Within r2SCAN on HSE06 geometries, substitutional Nb in C [Fd-3m] (charge -1, spin 1, about Td symmetry, nucleus: Nb with 12 C at 1.90 to 2.59 Å, part of the defect and with the most spin) (remark: transition-metal guests' couplings missed their lab check; the orbital term is left out, and may be large; in a test radical the isotropic part was over 25% off the all-electron value) is found to have an axial ⁹³Nb hyperfine coupling b (A∥ = a + 2b) of 0.00 MHz.

Within PBEsol on HSE06 geometries, the Ca–Nb complex (Ca_Hf–Nb_Hf) in m-HfO2 (charge -2, spin 1/2, about C1 symmetry, nucleus: Nb with 7 O at 1.95 to 2.27 Å, part of the defect and with the most spin) (remark: transition-metal guests' couplings missed their lab check; the orbital term is left out, and may be large) is found to have an axial ⁹³Nb hyperfine coupling b (A∥ = a + 2b) of -90.4 MHz.